crystal	case	theory	remark	solution energy (taking up rock-salt CaO and giving off monoclinic HfO2) [eV per Ca]	change on doping in the vacuum-level step (face with the higher vacuum level before doping minus face with the lower vacuum level before doping) [eV]
unsupported 6-cation-layer (100) slab cleaved from ferroelectric o-Hf0.5Zr0.5O2 (Pca21)	P along c, Hf/Zr alternating planes, 1×2, bare, 1×Ca_Hf and 1×V_O per 51 Å² cell, dopants in the top cation layer at the undoped film's lower-vacuum-level face	r²SCAN on r²SCAN+rVV10 geometries	not checked against measurements	-0.118	0.68